When In2SrI4 (space group C2/m) is calculated with rVV10, the electron effective mass m* is 0.36 m₀.